Simulation summary

Crystal; System; Method; Remark; Result
O interstitial defect in amorphous InGaZnO₄, cooling rate = 270 K/ps; at a site where it rests at charge 0 as a peroxide ion, with O bonded to Zn at 1.94 Å, Zn at 1.98 Å, and O bonded to Zn at 1.93 Å, In at 2.15 Å, Fermi level at the conduction band minimum, against ½O2; r2SCAN; "a learned potential made the glass; not checked against measurements, and a related check on crystals missed; one site in one model"; "energy required to form the defect in charge state 0 0.95 eV; energy required to form the defect in charge state -2 -0.21 eV"
Ru(cyclo[C(CH2CH3)CCHCHCH])(EtCp) adsorbed on Ru(10-15); -; optB88-vdW//rev-vdW-DF2; the same calculation in rev-vdW-DF2 missed its lab check; formation energy relative to Ru(s), CH₄(g) and H₂(g) 9.54 eV
CH3C adsorbed on Al/Co-terminated CoAl(110); -; rev-vdW-DF2; this method missed its lab check; formation energy w.r.t. CH₄(g) + H₂(g) 1.17 eV
SiICH2CHCH2 adsorbed on Si-terminated NiSi2(111); -; rev-vdW-DF2; this method missed its lab check; energy of formation from CH₄(g), SiH₄(g), HI(g) and H₂(g) 0.75 eV
N on O's site in amorphous In-Zn oxide (In:Zn = 2:1); at an O site originally bonded to In at 2.04 Å, In at 2.05 Å, In at 2.11 Å, Fermi level at the conduction band minimum, against ½N2 and ½O2; HISS; "a learned potential made the glass; not checked against measurements, and a related check on crystals missed; one site in one model; includes a lasting rearrangement of the glass"; energy required to form the defect in charge state +1 6.39 eV
adsorbed CH₃CHCHCH₂ on Mo(110); -; rev-vdW-DF2; this method missed its lab check; formation energy w.r.t. CH₄(g) + H₂(g) 1.69 eV
adsorbed CHCHCC(C)O on Ir(211); -; RPBE//rev-vdW-DF2; the same calculation in rev-vdW-DF2 missed its lab check; formation energy relative to CH₄(g), H₂O(g) and H₂(g) 7.21 eV
near-interface O vacancy in Al₂O₃/GaN(0001); GaN(0001)/a-Al₂O₃, Ga face, interface 1, 3.1 Å into a-Al₂O₃, site coordinated by 3 Al, Fermi energy at the GaN valence-band edge, vs. O₂ molecules; r2SCAN; "one site in one model; not checked against measurements"; "formation energy of the +1 charge state 4.50 eV; formation energy of the 0 charge state 6.46 eV"
SiH₂N(CH₃)₂ adsorbed on Ti₅Si₃(0001) exposing both Si and Ti atoms; -; RPBE//rev-vdW-DF2; "the same calculation in rev-vdW-DF2 missed its lab check; the program warned about an electronic state"; energy of formation from CH₄(g), NH₃(g), SiH₄(g) and H₂(g) 0.41 eV
O at an interstitial site in amorphous In-Ga-Zn oxide (In:Ga:Zn = 2:1:1 at. ratio); at a site where it rests at charge 0 as a peroxide ion, with O bonded to In at 2.25 Å, In at 2.34 Å, and O bonded to In at 2.23 Å, In at 2.29 Å, In at 2.30 Å, Fermi level at the conduction band minimum, against ½O2; DD-PBE0; "a learned potential made the glass; not checked against measurements, and a related check on crystals missed; one site in one model"; "energy required to form the defect in charge state 0 0.79 eV; energy required to form the defect in charge state -2 -1.34 eV"
SiHI/MoSi₂(110) (tetragonal phase, Mo/Si-terminated); -; r2SCAN+rVV10//rev-vdW-DF2; "the same calculation in rev-vdW-DF2 missed its lab check; some starts fell apart, so it may be short-lived"; formation energy relative to SiH₄(g), HI(g) and H₂(g) -1.97 eV
RhCp adsorbed on Rh(211); -; rev-vdW-DF2; this method missed its lab check; formation energy relative to Rh(s), CH₄(g) and H₂(g) 3.76 eV
adsorbed CH₂C(CH)OH on Cu(111); -; optB88-vdW//rev-vdW-DF2; the same calculation in rev-vdW-DF2 missed its lab check; formation energy relative to CH₄(g), H₂O(g) and H₂(g) 4.28 eV
SiCl₃* on ScSi(010) (Sc/Si termination, cell with c < a < b); -; RPBE//rev-vdW-DF2; "the same calculation in rev-vdW-DF2 missed its lab check; the program warned about an electronic state; some starts fell apart, so it may be short-lived"; formation energy relative to HCl(g), SiH₄(g) and H₂(g) -3.55 eV
chlorine substituting for oxygen in amorphous indium gallium oxide with In:Ga = 3:1; O position with first-shell Ga at 1.89, 1.98 Å and In at 2.15, 2.45 Å in the undefected host, EF at the CB minimum, (1/2)Cl₂ and (1/2)O₂ as energy references; HISS; "a learned potential made the glass; not checked against measurements; one site in one model; the ion has left its site, so it's more like an interstitial near a neutral vacancy; includes a lasting rearrangement of the glass"; energy required to form the defect in charge state -1 5.25 eV
Al(CH₃)Br adspecies on the Al termination of Al₃Ta(110); -; r2SCAN+rVV10//rev-vdW-DF2; the same calculation in rev-vdW-DF2 missed its lab check; formation energy ΔEf with respect to solid aluminum and gaseous HBr, CH₄ and H₂ -1.56 eV